Zn3Au4Ag in No. 139
functional: r²SCAN
plasma frequency: 7.86 eV
rms Fermi velocity: 12.9 ×10⁵ m/s
resistivity times mean free path: 10.5 ×10⁻¹⁶ Ω m²
lowest plasma frequency: 6.80 eV
highest plasma frequency: 8.35 eV
resistivity times mean free path along best axis: 9.39 ×10⁻¹⁶ Ω m²

IrFeTi2Sb2 in No. 160
functional: r²SCAN
plasma frequency: 1.58 eV
rms Fermi velocity: 2.18 ×10⁵ m/s
resistivity times mean free path: 45.1 ×10⁻¹⁶ Ω m²
lowest plasma frequency: 1.58 eV
highest plasma frequency: 1.59 eV
resistivity times mean free path along best axis: 45.0 ×10⁻¹⁶ Ω m²

Sn3Sr2Ge in No. 44
functional: r²SCAN
plasma frequency: 4.70 eV
rms Fermi velocity: 8.80 ×10⁵ m/s
resistivity times mean free path: 20.3 ×10⁻¹⁶ Ω m²
lowest plasma frequency: 3.65 eV
highest plasma frequency: 5.89 eV
resistivity times mean free path along best axis: 14.1 ×10⁻¹⁶ Ω m²

Mg3VRh4 in P4/mmm
functional: r²SCAN
plasma frequency: 3.68 eV
rms Fermi velocity: 3.81 ×10⁵ m/s
resistivity times mean free path: 15.9 ×10⁻¹⁶ Ω m²
lowest plasma frequency: 2.10 eV
highest plasma frequency: 4.25 eV
resistivity times mean free path along best axis: 11.9 ×10⁻¹⁶ Ω m²

Magnéli phase V5O9
functional: r2SCAN+U
plasma frequency: 0.46 eV
rms Fermi velocity: 0.87 ×10⁵ m/s
resistivity times mean free path: 235 ×10⁻¹⁶ Ω m²
lowest plasma frequency: 0.23 eV
highest plasma frequency: 0.65 eV
resistivity times mean free path along best axis: 132 ×10⁻¹⁶ Ω m²

Sc2PdIn in P4/mmm
functional: r²SCAN
plasma frequency: 4.46 eV
rms Fermi velocity: 5.16 ×10⁵ m/s
resistivity times mean free path: 13.7 ×10⁻¹⁶ Ω m²
lowest plasma frequency: 4.03 eV
highest plasma frequency: 4.66 eV
resistivity times mean free path along best axis: 12.7 ×10⁻¹⁶ Ω m²

Ir6Nb7 in No. 166
functional: r²SCAN
plasma frequency: 2.86 eV
rms Fermi velocity: 2.51 ×10⁵ m/s
resistivity times mean free path: 16.1 ×10⁻¹⁶ Ω m²
lowest plasma frequency: 2.73 eV
highest plasma frequency: 2.93 eV
resistivity times mean free path along best axis: 15.3 ×10⁻¹⁶ Ω m²

PbFeB2O6 in No. 148
functional: r2SCAN+U
plasma frequency: 0.48 eV
rms Fermi velocity: 1.31 ×10⁵ m/s
resistivity times mean free path: 300 ×10⁻¹⁶ Ω m²
lowest plasma frequency: 0.32 eV
highest plasma frequency: 0.54 eV
resistivity times mean free path along best axis: 244 ×10⁻¹⁶ Ω m²

VTiSb in No. 59
functional: r²SCAN
plasma frequency: 1.49 eV
rms Fermi velocity: 1.92 ×10⁵ m/s
resistivity times mean free path: 46.2 ×10⁻¹⁶ Ω m²
lowest plasma frequency: 1.27 eV
highest plasma frequency: 1.67 eV
resistivity times mean free path along best axis: 35.8 ×10⁻¹⁶ Ω m²

Zr2Pd3In in P-3m1
functional: r²SCAN
plasma frequency: 2.46 eV
rms Fermi velocity: 2.71 ×10⁵ m/s
resistivity times mean free path: 24.0 ×10⁻¹⁶ Ω m²
lowest plasma frequency: 2.43 eV
highest plasma frequency: 2.47 eV
resistivity times mean free path along best axis: 23.8 ×10⁻¹⁶ Ω m²

AuLa6As5 in No. 12
functional: r2SCAN+rVV10
plasma frequency: 1.71 eV
rms Fermi velocity: 2.66 ×10⁵ m/s
resistivity times mean free path: 47.9 ×10⁻¹⁶ Ω m²
lowest plasma frequency: 1.48 eV
highest plasma frequency: 1.88 eV
resistivity times mean free path along best axis: 42.3 ×10⁻¹⁶ Ω m²

Zn5AgRh2Mg2 in No. 127
functional: r²SCAN
plasma frequency: 3.82 eV
rms Fermi velocity: 5.51 ×10⁵ m/s
resistivity times mean free path: 21.6 ×10⁻¹⁶ Ω m²
lowest plasma frequency: 3.23 eV
highest plasma frequency: 4.78 eV
resistivity times mean free path along best axis: 14.8 ×10⁻¹⁶ Ω m²